Calculated properties

With r2SCAN meta-GGA, we obtain for cleavage fracture on a (100) plane decorated with Mn_Ti substitutional defects in cubic TiN (titanium mononitride) (Fm3̄m, no. 225) (1 Mn per 4 primitive 2D cells (2.79 nm⁻²), neutral cell, cleavage plane between layers 2.12 Å apart, both faces expose Ti and N) (remark: not checked against measurements) a W_sep(with Mn) − W_sep(pure) per Mn atom for rigid cleavage of -0.61 eV, a maximum traction under rigid separation of 29.2 GPa and a relative shift of the maximum traction from the pure-crystal value of -8.9 %.